Calculated properties

| compound | space group | method | heat of formation [eV atom⁻¹] |
|---|---|---|---|
| Mn3CuC | Pm-3m | r2SCAN | 0.0 |
| CaCd2AsP | P2/m | HSEsol | -0.7 |
| Mg2ScO2(BO3) | P2/m | r2SCAN | -3.1 |
| AlNbBr8 | Cmcm | r2SCAN+D4 | -1.1 |
| skutterudite rhodium triphosphide | - | r2SCAN | -0.7 |
| ordered FrI0.5Br2.5 | Fmmm | r2SCAN+rVV10 | -1.1 |
| half-Heusler LiMgSb | - | r2SCAN | -0.7 |
| RbFeSiO4 | P6_3 | r2SCAN+U | -2.4 |
| LaRh3Si2 | P6/mmm | PBE | -1.0 |
| AlHSe | Pnnm | r2SCAN+rVV10 | -0.6 |
| RbAlSiO4 | P6_3 | r2SCAN+rVV10 | -3.1 |
| FeTaV2O8 | P1 | r2SCAN+U | -2.5 |